a mean-field microkinetic model on r²SCAN+rVV10//rev-vdW-DF2 (worse than guessing on published processes) run on CpCo(CO)2/purge/SiH2Cl2/purge sequence for thermal CoSi ALD on the Co/Si-terminated CoSi(100) substrate, doses: 10 Pa for 2 s then 100 Pa for 10 s, with 5 s purges (remark: this model missed its lab check; growth from the precursor alone may be false; the model has no sink for the precursor's carbon, so any that stays limits growth; some by-products' volatility is assumed; the slab's lower magnetic state isn't used; no growth of CoSi; that may be false, as this functional puts deposition too far uphill) finished: net Co GPC at 100 °C = 0.00 atoms/nm², net Si GPC at 100 °C = 0.00 atoms/nm²
a mean-field microkinetic model on r²SCAN+rVV10//rev-vdW-DF2 (worse than guessing on published processes) run on thermal ALD of Co on Co(0001) from CoH(PF3)4, then HCOOH, doses: 10 Pa for 2 s then 100 Pa for 10 s, with 5 s purges (remark: this model missed its lab check; no growth of Co, with solid C favoured; that may be false, as this functional puts deposition too far uphill) finished: net Co GPC at 100 °C = 0.0060 atoms/nm²
a mean-field microkinetic model on r²SCAN+rVV10//rev-vdW-DF2 (worse than guessing on published processes) run on thermal ALD of CoSi2 on Si-terminated CoSi2(111) using Co(iPr-amd)2, Si2Cl6 and H2 dosed in that order, doses: 10 Pa for 2 s then 100 Pa for 10 s then 100 Pa for 10 s, with 5 s purges, iPr-amd: N,N'-diisopropylacetamidinate (remark: this model missed its lab check; growth from the precursor alone may be false; the precursor already loosens a ligand as it lands; the model has no sink for the precursor's carbon, so any that stays limits growth; the precursor may be bound too weakly, as this method favours another spin; saturation is unsure, as dense layers rebuild the surface; self-limited growth, off the film's composition, with solid Si3N4 favoured; not yet steady) finished: net Co GPC at 400 °C = 1.6 atoms/nm²